First-principles data

According to r2SCAN+rVV10, amorphous La33Ta29Ti20Ge18 oxide (remark: a learned potential made the glass) has a harmonic specific heat at 500 K of 0.433 kJ/(kg K) and a harmonic specific heat at 600 K of 0.448 kJ/(kg K).
At the r²SCAN level, melt-quenched amorphous Fe–B–C (66 at.% Fe, 29 at.% B and 5 at.% C) (remark: a learned potential made the glass) shows a harmonic specific heat at 500 K of 0.565 kJ/(kg K) and a harmonic specific heat at 600 K of 0.579 kJ/(kg K).
At the r2SCAN+rVV10 level, glassy GaSiWZnOx (Ga:Si:W:Zn = 32:28:20:20) (remark: a learned potential made the glass) shows a harmonic specific heat at 100 K of 0.199 kJ/(kg K), a harmonic specific heat at 150 K of 0.287 kJ/(kg K), a harmonic specific heat at 200 K of 0.355 kJ/(kg K), a harmonic specific heat at 250 K of 0.409 kJ/(kg K), a harmonic specific heat at 300 K of 0.452 kJ/(kg K) and a harmonic specific heat at 400 K of 0.512 kJ/(kg K).
At the r2SCAN+rVV10 level, glassy TiSiLaNbOx (Ti:Si:La:Nb = 50:24:13:13) (remark: a learned potential made the glass) shows a harmonic specific heat at 100 K of 0.218 kJ/(kg K), a harmonic specific heat at 150 K of 0.339 kJ/(kg K), a harmonic specific heat at 200 K of 0.436 kJ/(kg K), a harmonic specific heat at 250 K of 0.511 kJ/(kg K), a harmonic specific heat at 300 K of 0.568 kJ/(kg K) and a harmonic specific heat at 400 K of 0.646 kJ/(kg K).
According to r²SCAN, melt-quenched amorphous Co–Zr–B–P (56 at.% Co, 12 at.% Zr, 11 at.% B and 21 at.% P) (remark: a learned potential made the glass) has a harmonic specific heat at 500 K of 0.456 kJ/(kg K) and a harmonic specific heat at 600 K of 0.464 kJ/(kg K).
At the r2SCAN+rVV10 level, amorphous Zr84Ti16 oxide (remark: a learned potential made the glass) shows a harmonic specific heat at 500 K of 0.574 kJ/(kg K) and a harmonic specific heat at 600 K of 0.593 kJ/(kg K).
At the r2SCAN+rVV10 level, amorphous Ta69Si21Pb10 oxide (remark: a learned potential made the glass) shows a harmonic specific heat at 500 K of 0.372 kJ/(kg K) and a harmonic specific heat at 600 K of 0.387 kJ/(kg K).
According to r²SCAN, amorphous Co71Ta20Hf9 (remark: a learned potential made the glass) has a harmonic specific heat at 100 K of 0.164 kJ/(kg K), a harmonic specific heat at 150 K of 0.208 kJ/(kg K), a harmonic specific heat at 200 K of 0.230 kJ/(kg K), a harmonic specific heat at 250 K of 0.241 kJ/(kg K), a harmonic specific heat at 300 K of 0.248 kJ/(kg K) and a harmonic specific heat at 400 K of 0.255 kJ/(kg K).
According to r2SCAN+rVV10, amorphous Ga19Si11Te51Se19 (remark: a learned potential made the glass) has a harmonic specific heat at 100 K of 0.185 kJ/(kg K), a harmonic specific heat at 150 K of 0.215 kJ/(kg K), a harmonic specific heat at 200 K of 0.231 kJ/(kg K), a harmonic specific heat at 250 K of 0.239 kJ/(kg K), a harmonic specific heat at 300 K of 0.245 kJ/(kg K) and a harmonic specific heat at 400 K of 0.251 kJ/(kg K).
According to r²SCAN, amorphous Co75P13Fe12 (remark: a learned potential made the glass; some cells are partly ordered) has a harmonic specific heat at 500 K of 0.439 kJ/(kg K) and a harmonic specific heat at 600 K of 0.443 kJ/(kg K).
At the r2SCAN+rVV10 level, amorphous Ta42Hf30Sr15Zr13 oxide (remark: a learned potential made the glass) shows a harmonic specific heat at 500 K of 0.362 kJ/(kg K) and a harmonic specific heat at 600 K of 0.374 kJ/(kg K).
At the r2SCAN+rVV10 level, amorphous As5Se70Te25 (remark: a learned potential made the glass) shows a harmonic specific heat at 100 K of 0.209 kJ/(kg K), a harmonic specific heat at 150 K of 0.239 kJ/(kg K), a harmonic specific heat at 200 K of 0.253 kJ/(kg K), a harmonic specific heat at 250 K of 0.260 kJ/(kg K), a harmonic specific heat at 300 K of 0.264 kJ/(kg K) and a harmonic specific heat at 400 K of 0.268 kJ/(kg K).
According to r2SCAN+rVV10, glassy Hf-Y-O-N (cation ratio Hf:Y = 78:22, N/(N+O) = 0.47) (remark: a learned potential made the glass) has a harmonic specific heat at 500 K of 0.311 kJ/(kg K) and a harmonic specific heat at 600 K of 0.321 kJ/(kg K).
According to r2SCAN+rVV10, glassy TaHfAlOx (Ta:Hf:Al = 57:29:14) (remark: a learned potential made the glass) has a harmonic specific heat at 100 K of 0.127 kJ/(kg K), a harmonic specific heat at 150 K of 0.188 kJ/(kg K), a harmonic specific heat at 200 K of 0.236 kJ/(kg K), a harmonic specific heat at 250 K of 0.274 kJ/(kg K), a harmonic specific heat at 300 K of 0.302 kJ/(kg K) and a harmonic specific heat at 400 K of 0.339 kJ/(kg K).
At the r2SCAN+rVV10 level, amorphous Zr67Si33 oxynitride with 22% N (remark: a learned potential made the glass) shows a harmonic specific heat at 100 K of 0.184 kJ/(kg K), a harmonic specific heat at 150 K of 0.291 kJ/(kg K), a harmonic specific heat at 200 K of 0.377 kJ/(kg K), a harmonic specific heat at 250 K of 0.443 kJ/(kg K), a harmonic specific heat at 300 K of 0.495 kJ/(kg K) and a harmonic specific heat at 400 K of 0.565 kJ/(kg K).
According to r2SCAN+rVV10, glassy Ge–Sb–Te–Se (18 at.% Ge, 34 at.% Sb, 23 at.% Te and 25 at.% Se) (remark: a learned potential made the glass) has a harmonic specific heat at 100 K of 0.189 kJ/(kg K), a harmonic specific heat at 150 K of 0.214 kJ/(kg K), a harmonic specific heat at 200 K of 0.225 kJ/(kg K), a harmonic specific heat at 250 K of 0.230 kJ/(kg K), a harmonic specific heat at 300 K of 0.233 kJ/(kg K) and a harmonic specific heat at 400 K of 0.237 kJ/(kg K).
At the r2SCAN+rVV10 level, glassy YZrSiHfOx (Y:Zr:Si:Hf = 66:18:9:7) (remark: a learned potential made the glass) shows a harmonic specific heat at 100 K of 0.184 kJ/(kg K), a harmonic specific heat at 150 K of 0.280 kJ/(kg K), a harmonic specific heat at 200 K of 0.352 kJ/(kg K), a harmonic specific heat at 250 K of 0.403 kJ/(kg K), a harmonic specific heat at 300 K of 0.440 kJ/(kg K) and a harmonic specific heat at 400 K of 0.486 kJ/(kg K).
According to r2SCAN+rVV10, glassy indium silicon zinc oxide (Si/(In+Si+Zn) = 0.06, Zn/(In+Si+Zn) = 0.06) (remark: a learned potential made the glass) has a harmonic specific heat at 500 K of 0.432 kJ/(kg K) and a harmonic specific heat at 600 K of 0.445 kJ/(kg K).
At the r2SCAN+rVV10 level, glassy Si0.47C0.53:H (34 at.% H, 1.958 g/cc) (remark: a learned potential made the glass) shows a harmonic specific heat at 100 K of 0.212 kJ/(kg K), a harmonic specific heat at 150 K of 0.395 kJ/(kg K), a harmonic specific heat at 200 K of 0.578 kJ/(kg K), a harmonic specific heat at 250 K of 0.746 kJ/(kg K), a harmonic specific heat at 300 K of 0.892 kJ/(kg K) and a harmonic specific heat at 400 K of 1.12 kJ/(kg K).
At the r2SCAN+rVV10 level, glassy SiAlMgOx (Si:Al:Mg = 56:36:8) (remark: a learned potential made the glass) shows a harmonic specific heat at 500 K of 0.993 kJ/(kg K) and a harmonic specific heat at 600 K of 1.05 kJ/(kg K).
According to r2SCAN+rVV10, glassy YSiAlOx (Y:Si:Al = 39:33:28) (remark: a learned potential made the glass) has a harmonic specific heat at 100 K of 0.217 kJ/(kg K), a harmonic specific heat at 150 K of 0.340 kJ/(kg K), a harmonic specific heat at 200 K of 0.439 kJ/(kg K), a harmonic specific heat at 250 K of 0.517 kJ/(kg K), a harmonic specific heat at 300 K of 0.578 kJ/(kg K) and a harmonic specific heat at 400 K of 0.664 kJ/(kg K).
At the r2SCAN+rVV10 level, amorphous Si oxynitride with 26% N (remark: a learned potential made the glass; the cells have voids) shows a harmonic specific heat at 100 K of 0.224 kJ/(kg K), a harmonic specific heat at 150 K of 0.376 kJ/(kg K), a harmonic specific heat at 200 K of 0.508 kJ/(kg K), a harmonic specific heat at 250 K of 0.621 kJ/(kg K), a harmonic specific heat at 300 K of 0.717 kJ/(kg K) and a harmonic specific heat at 400 K of 0.865 kJ/(kg K).
At the r2SCAN+rVV10 level, glassy TaBiOx (Ta:Bi = 53:47) (remark: a learned potential made the glass) shows a harmonic specific heat at 100 K of 0.130 kJ/(kg K), a harmonic specific heat at 150 K of 0.178 kJ/(kg K), a harmonic specific heat at 200 K of 0.215 kJ/(kg K), a harmonic specific heat at 250 K of 0.241 kJ/(kg K), a harmonic specific heat at 300 K of 0.261 kJ/(kg K) and a harmonic specific heat at 400 K of 0.286 kJ/(kg K).
According to r2SCAN+rVV10, amorphous Hf73Ti27 oxide (remark: a learned potential made the glass) has a harmonic specific heat at 100 K of 0.128 kJ/(kg K), a harmonic specific heat at 150 K of 0.195 kJ/(kg K), a harmonic specific heat at 200 K of 0.249 kJ/(kg K), a harmonic specific heat at 250 K of 0.289 kJ/(kg K), a harmonic specific heat at 300 K of 0.319 kJ/(kg K) and a harmonic specific heat at 400 K of 0.358 kJ/(kg K).
At the r2SCAN+rVV10 level, glassy zinc germanium tellurium oxide (Zn/(Zn+Ge+Te) = 0.18, Ge/(Zn+Ge+Te) = 0.05) (remark: a learned potential made the glass) shows a harmonic specific heat at 500 K of 0.445 kJ/(kg K) and a harmonic specific heat at 600 K of 0.459 kJ/(kg K).
According to r2SCAN+rVV10, glassy Sb–Se (35 at.% Sb and 65 at.% Se) (remark: a learned potential made the glass) has a harmonic specific heat at 500 K of 0.262 kJ/(kg K) and a harmonic specific heat at 600 K of 0.263 kJ/(kg K).
At the r2SCAN+rVV10 level, amorphous C56B35N9 at 2.720 g/cm³ (remark: a learned potential made the glass) shows a harmonic specific heat at 100 K of 0.111 kJ/(kg K), a harmonic specific heat at 150 K of 0.270 kJ/(kg K), a harmonic specific heat at 200 K of 0.460 kJ/(kg K), a harmonic specific heat at 250 K of 0.656 kJ/(kg K), a harmonic specific heat at 300 K of 0.841 kJ/(kg K) and a harmonic specific heat at 400 K of 1.15 kJ/(kg K).
At the r²SCAN level, melt-quenched amorphous Fe–Co–Al–Zr (45 at.% Fe, 28 at.% Co, 15 at.% Al and 12 at.% Zr) (remark: a learned potential made the glass) shows a harmonic specific heat at 100 K of 0.237 kJ/(kg K), a harmonic specific heat at 150 K of 0.321 kJ/(kg K), a harmonic specific heat at 200 K of 0.365 kJ/(kg K), a harmonic specific heat at 250 K of 0.389 kJ/(kg K), a harmonic specific heat at 300 K of 0.403 kJ/(kg K) and a harmonic specific heat at 400 K of 0.419 kJ/(kg K).
At the r2SCAN+rVV10 level, amorphous Ge26As15Se59 (remark: a learned potential made the glass) shows a harmonic specific heat at 500 K of 0.318 kJ/(kg K) and a harmonic specific heat at 600 K of 0.320 kJ/(kg K).
According to r2SCAN+rVV10, glassy SiBaOx (Si:Ba = 63:37) (remark: a learned potential made the glass) has a harmonic specific heat at 100 K of 0.218 kJ/(kg K), a harmonic specific heat at 150 K of 0.303 kJ/(kg K), a harmonic specific heat at 200 K of 0.370 kJ/(kg K), a harmonic specific heat at 250 K of 0.424 kJ/(kg K), a harmonic specific heat at 300 K of 0.468 kJ/(kg K) and a harmonic specific heat at 400 K of 0.534 kJ/(kg K).
At the r²SCAN level, amorphous Zr55Al27Ni18 (remark: a learned potential made the glass) shows a harmonic specific heat at 100 K of 0.225 kJ/(kg K), a harmonic specific heat at 150 K of 0.286 kJ/(kg K), a harmonic specific heat at 200 K of 0.316 kJ/(kg K), a harmonic specific heat at 250 K of 0.332 kJ/(kg K), a harmonic specific heat at 300 K of 0.342 kJ/(kg K) and a harmonic specific heat at 400 K of 0.352 kJ/(kg K).
According to r2SCAN+rVV10, amorphous Al36Si34Y30 oxynitride with 11% N (remark: a learned potential made the glass) has a harmonic specific heat at 500 K of 0.758 kJ/(kg K) and a harmonic specific heat at 600 K of 0.797 kJ/(kg K).